DFT results

Compound; Symmetry; Theory; Bulk elastic modulus [GPa]
Cu2HgSnS4; I-42m; r²SCAN+rVV10; 75
CaPd2Ge2; I4/mmm; r2SCAN; 96
Na2Pt3Sb; R-3m, no. 166; r2SCAN; 114
Li3Cr2VO6; C2/m, no. 12; r2SCAN; 136
Zr2Ti2N3; C2/m, no. 12; r2SCAN; 220
ScFe2Si2; Pbcm; r2SCAN; 147
In32P31N; P-43m, no. 215; r²SCAN+rVV10; 72
Pr2Ir3Al; R-3m, no. 166; r2SCAN; 158
Ge5Se7; C2/m, no. 12; r²SCAN+rVV10; 32
ScNbGe; I4/mmm, no. 139; r2SCAN; 119
Ti6NiC4; Cmcm, no. 63; r2SCAN; 209
RuIr7; Fm-3m, no. 225; r2SCAN; 378
NiRh2S4; Fd-3m; r²SCAN+rVV10; 141
ScHfN2; R-3m, no. 166; PBEsol; 246
HgCrO4; Cmcm, no. 63; r2SCAN; 49
Cs2MgF4; I4/mmm, no. 139; r2SCAN; 38
CrSCl; Pmmn; r²SCAN+rVV10; 37
orthorhombic PtSi; -; r2SCAN; 189
ScPdSi; Pnma, no. 62; r²SCAN+rVV10; 138
Y16MnW7O48; P1; r2SCAN; 145
Ba3InN; Pm-3m; r2SCAN; 31
Ti3Sn; Pm-3m, no. 221; r²SCAN+rVV10; 112
BiSbO4; P2_1/c, no. 14; r²SCAN+rVV10; 95
La5Ir19P12; P-62m; PBEsol; 228